formula	space group	system	functional	result
tetragonal BaMgPF	P4/nmm	-	PBE0	volume 22.1 Å³ per atom
V8N	C2/m	(221) surface	r²SCAN	surface energy 2.63 J/m²
rhombohedral CaCoTi(PO$_4$)$_3$	R3c	-	r²SCAN	volume 12.7 Å³ per atom
rhombohedral HfTaC$_2$	R$\bar{3}$m	-	r2SCAN+rVV10	net magnetic moment 0.00 μB per atom